DFT results

1. tetragonal KSb4F13 [#82]: HSE06 unit cell dimension a 9.843 Å, c 6.379 Å; vs experimental value: a = 9.636, c = 6.365 Å (X-ray diffraction)
2. TiPo [P63/mmc], Hf substituting for Ti, 25% Hf: PBEsol unit cell dimension a 3.717 Å, c 7.705 Å, ⟨d⟩ from the doped site to its 6 NNs 2.977 Å, atomic volume change ΔΩ/Ω_0 2.217 %
3. orthorhombic Al2SSe2 [#44]: HSE06 unit cell dimension a 3.832 Å, lattice constant b 11.41 Å, c 5.613 Å, ρ 3.301 g/cc, average nearest-neighbour interatomic distance 2.282 Å, shortest interatomic distance d_min 2.184 Å
4. trigonal Ta2WAlC2 [#156], Zr_Ta center (site 3 of 4), substituted fraction x = 1/16: r²SCAN unit cell dimension a 3.083 Å, c 19.01 Å, ⟨d⟩ from the doped site to its 3 NNs 2.257 Å, atomic volume change ΔΩ/Ω_0 0.697 %
5. tetragonal MgIn9Ga2 [#123]: PBEsol unit cell dimension a 4.368 Å, c 15.05 Å
6. cubic MnFe2Al [#225], vanadium atom occupying a Mn lattice site, substituted fraction x = 1/8: r²SCAN (remark: not the ground state; doubtful) unit cell dimension a 5.840 Å, ⟨d⟩ from the doped site to its 8 NNs 2.498 Å, atomic volume change ΔΩ/Ω_0 -0.067 %
7. stannite Cu2ZnSiTe4 [I-42m], Hg substituting for Cu, 25% Hg: r²SCAN unit cell dimension a 6.128 Å, c 11.98 Å, ⟨d⟩ from the doped site to its 4 NNs 2.809 Å, atomic volume change ΔΩ/Ω_0 5.741 %
8. orthorhombic IOF3 (iodine oxytrifluoride) [#19], Sn_I center, doped with 12.5% tin: r²SCAN+D3(BJ) unit cell dimension a 5.067 Å, lattice constant b 5.617 Å, c 10.64 Å, ⟨d⟩ from the doped site to its 4 NNs 1.967 Å, atomic volume change ΔΩ/Ω_0 -1.095 %